We ran r²SCAN on an O atom (bonded to 3 In; 3.39 Å from the defect) at an O vacancy (charge +2; the missing O was bonded to 3 In; nearest metals In at 2.1 Å, In at 2.2 Å, In at 2.3 Å, In at 3.2 Å and In at 3.3 Å) in amorphous In-Ga-Zn-O (In:Ga:Zn = 3:1:1) (remark: not checked against measurements; a learned potential made the glass; without the cell's charged background, about 0.2 eV higher per unit of positive charge; with the core hole its sign may differ) and found that its initial-state O 1s binding-energy shift (relative to its element's mean in the defect-free film) is -0.05 eV and its initial-state O 1s binding-energy shift (relative to the same atom without the defect) is 0.23 eV.
We ran transition-state theory on r2SCAN-D4//PBE0-D3(BJ) on the gas-phase reaction Zr(NMe2)4 → ZrH(NMe2)3 + MeN=CH2 (remark: not checked against measurements; the saddle lies below the separated products) and found that its log10 of the high-pressure rate constant in s⁻¹ (200 °C) is -6.0, its log10 of the high-pressure rate constant in s⁻¹ (300 °C) is -2.6 and its log10 of the high-pressure rate constant in s⁻¹ (400 °C) is -0.3.
We ran LDA on r2SCAN+rVV10 geometries on a slab model of the cubic HfO2 (110) surface (Fm-3m, free-standing, 3 cation layers) (uncovered surfaces, symmetry kept fixed) (remark: not checked against measurements) and found that its energy of the crystal that it was cut from relative to the bulk monoclinic (P21/c) phase is 166.0 meV per cation.
When the gas-phase reaction AlH2(EtCp) → AlH + EtCpH (EtCpH: 1-ethylcyclopentadiene) is calculated with transition-state theory on ωB97M-V//PBE0-D3(BJ) with Lindemann falloff (remark: this method missed its lab check on main-group rates; a bond opens before this saddle, over an unknown barrier), the log10 of an upper bound on the rate constant in s⁻¹ (300 °C, in 100 Pa of N2) is -6.7.
When the reaction SiMe3Cl → SiMe3* + Cl* (SiMe3Cl = chlorotrimethylsilane) on bare W(110) (1.13 nm² cell, gas at 10 Pa) is calculated with transition-state theory on rev-vdW-DF2//r2SCAN+rVV10 (remark: this method missed its lab check on sticking probabilities), the log10 of the net rate per site in s⁻¹, ignoring competing reactions (150 °C) is 1.6, the log10 of the net rate per site in s⁻¹, ignoring competing reactions (250 °C) is 1.3, the log10 of the net rate per site in s⁻¹, ignoring competing reactions (350 °C) is 1.1 and the log10 of the net rate per site in s⁻¹, ignoring competing reactions (450 °C) is 0.5.
We ran rev-vdW-DF2 on RuH2(PF3)4(a) → RuH2(PF3)3(a) + PF3(a) on Ru(0001) precovered with 5.7 × 10¹⁴ CO/cm² (A = 1.59 nm²) (remark: this method puts whole depositions too far uphill; it may split as it lands) and found that its reaction energy (each species adsorbed separately) is -1.72 eV.
When the reaction SiMe3(NMe2) → SiC4H12N* + CH3* (SiMe3(NMe2) = (dimethylamino)trimethylsilane) on pristine Mo(110) (supercell area of 1.12 nm²) is calculated with optB88-vdW//r2SCAN+rVV10 (remark: not checked against measurements), the reaction energy (from the separated reactants to the adsorbed products, with the surface annealed) is -1.88 eV.
We ran PBE0-D3(BJ)//ωB97X-D3(BJ) on the gas-phase dissociation HfH2Cl2 → HfH2Cl + Cl (remark: not checked against measurements) and found that its bond dissociation energy at 0 K is 5.47 eV.